DFT results

DFT-HSE06 gives PtCo3Ni [R3m] (-0.75% uniaxial strain along [010]) a density of states within about 0.2 eV of the Fermi level of 0.264 states/eV per atom, a spin polarisation near the Fermi level of -4.22 %, a largest spin moment on one atom of 2.236 μB, an energy relative to the unstrained cell of -5.554 meV/atom and a uniaxial stress, positive in tension of -1.716 GPa.
rVV10 predicts that Cd1 O4 Sn3 [Amm2, No. 38] (using the Sn3ZnO4 cell parameters) has a density of states within about 0.2 eV of the Fermi level of 0.048 states/eV per atom.
DFT-PBEsol predicts that Ag5 In2 [P-1, No. 2] has a density of states within about 0.2 eV of the Fermi level of 0.275 states/eV per atom.
DFT-r2SCAN predicts that La2 Pb1 Se3 [P-3m1, No. 164] has a density of states within about 0.2 eV of the Fermi level of 0.411 states/eV per atom.
DFT-PBEsol gives Ag2 Au1 Cu5 [Amm2, No. 38] (pressure: 5 GPa) a density of states within about 0.2 eV of the Fermi level of 0.278 states/eV per atom.
DFT-HSE06 gives Cu3 Se2 [R32, No. 155] a density of states within about 0.2 eV of the Fermi level of 0.551 states/eV per atom, a shear modulus (Hill average) of 22.39 GPa, a Young's modulus (Hill average) of 60.57 GPa, an elastic constant C11 of 103.7 GPa, an elastic constant C12 of 50.62 GPa and an elastic constant C13 of 55.73 GPa.
HSE03 predicts that FeMg6Ge2 [P-62m] (-3% biaxial strain in the (11-20) plane) has a density of states within about 0.2 eV of the Fermi level of 0.280 states/eV per atom, a spin polarisation near the Fermi level of -20.30 % and a largest spin moment on one atom of 3.082 μB.
DFT-PBEsol predicts that MoMnFeZn [F-43m] has a density of states within about 0.2 eV of the Fermi level of 0.943 states/eV per atom, a mean Fermi velocity of 1.835 10⁵ m/s, a spin polarisation near the Fermi level of -77.80 %, a shear modulus (Hill average) of 95.14 GPa, a Young's modulus (Hill average) of 252.5 GPa and an elastic constant C11 of 320.2 GPa.